| formula | space group | case | method | remark | quadrupolar coupling constant χ of oxygen-17 [MHz] | spin-up minus spin-down electron count in the atom's Voronoi cell [electrons] |
|---|---|---|---|---|---|---|
| HfSiO$_4$ | I4$_1$/amd, tetragonal | Mn substitutional on Hf, charge -2, spin 5/2, about D2d symmetry, nucleus: O with 1 Si at 1.63 Å and 2 Hf at 2.07 to 2.33 Å, 4.57 Å from the atom with the most spin, mean of 4 alike | r2SCAN on HSE06 geometries | - | -2.67 | 0.002 |
| m-HfO$_2$ | - | complex formed by a Sc substitutional on Hf and a La substitutional on Hf, charge -1, spin 1/2, about C1 symmetry, nucleus: O with 1 O at 2.11 Å, 3 Hf at 2.16 to 2.18 Å and 1 Sc at 2.63 Å, 2.11 Å from the atom with the most spin | r2SCAN on HSE06 geometries | this charge is never the stable one | -6.34 | 0.440 |